The (11-1) facet of Bi4CaO9 (space group P2/c, monoclinic) was studied in r2SCAN+rVV10, where its surface energy equals 0.77 J/m².